A (11-20)-oriented surface of CdZnS2 (cadmium zinc sulfide) in R3m (8.0 Å thick) was studied in WC, where its EA equals 3.98 eV.
A (10-10)-oriented surface of 4H-silicon carbide in P6_3mc (slab thickness 10.7 Å, H-passivated) was studied in DFT-r2SCAN, where its EA equals 2.24 eV.
Within DFT-PBEsol, a (100)-oriented surface of magnesium metasilicate in C2/m (5.2 Å thick) is found to have an EA of 3.45 eV.
A 2D form of Bi2Sb2SeTe5 in Cm (layer count 1) was studied in r²SCAN+rVV10+SOC, where its EA equals 4.79 eV.
Within DFT-r2SCAN, the (0001) surface of corundum-type In2O3 in R-3c (12.3 Å film) is found to have an EA of 4.60 eV. As measured, In2O3 (Ia-3) has an electron affinity of 4.5 eV.
A sheet of In2TeSe in R3m (3 layers) was studied in PBE+D3(BJ) (remark: doubtful), where its EA equals 4.42 eV.
Within DFT-PBEsol, a (110)-oriented surface of NaCl-type cesium fluoride (17.1 Å thick) is found to have an EA of 0.74 eV.
Within WC, the (001) surface of SrZrO3 in Pnma (8.6 Å film) is found to have an EA of 2.26 eV.
Within rSCAN, a (100)-oriented surface of Ga2AlAs3 (gallium aluminum arsenide) in Imm2 (4.1 Å thick) is found to have an EA of 3.69 eV.
A (010)-oriented surface of BeCd2SSe2 in Imm2 (18.4 Å thick) was studied in DFT-PBE, where its EA equals 4.17 eV.
A (11-20)-oriented surface of MgZnO2 (magnesium zinc oxide) in R3m (4.9 Å thick) was studied in DFT-r2SCAN, where its EA equals 3.24 eV.
Within DFT-PBE, a (010)-oriented surface of TiSnO4 (titanium tin oxide) in Cmmm (13.3 Å thick) is found to have an EA of 5.37 eV.
The (111) surface of Rb2PtI6 in Fm-3m (6.4 Å film) was studied in DFT-PBEsol, where its EA equals 4.59 eV.
Within PBE+D3(BJ), a 2D form of ZrSSe in P6_3mc (layer count 1) (remark: doubtful) is found to have an EA of 5.61 eV.
Within DFT-r2SCAN, the (100) surface of KAg2AsO4 in I-42m (11.8 Å film) is found to have an EA of 4.47 eV.
Within DFT-PBE, a (100)-oriented surface of lanthanum copper oxysulfide in P4/nmm (8.0 Å thick) is found to have an EA of 2.31 eV.